Calculated properties

Li11BiO8 (space group P-3m1) by DFT (r2SCAN) → net spin moment 0.00 μ_B/atom
Sr2ScRuO6 (space group P21/c) by DFT (PBE) → net spin moment 0.00 μ_B/atom
EuIr<sub>2</sub>P<sub>2</sub> (space group I4/mmm) by DFT (r2SCAN) → net spin moment 0.00 μ_B/atom
Co<sub>2</sub>NiO<sub>3</sub> (space group P-3m1) by r2SCAN+rVV10 → net spin moment 0.00 μ_B/atom
FeKO<sub>6</sub>Te (space group Imma) by r2SCAN+rVV10 → net spin moment 0.00 μ_B/atom
FeRbTe<sub>2</sub> (space group C2/m) by r2SCAN+rVV10 → net spin moment 0.00 μ_B/atom
Ag<sub>3</sub>O<sub>7</sub>P<sub>2</sub> (space group Cmm2) by DFT (r2SCAN) → net spin moment 0.00 μ_B/atom
Mn4Fe2BeSi2 (space group Amm2) by DFT (r2SCAN) → net spin moment 1.92 μ_B/atom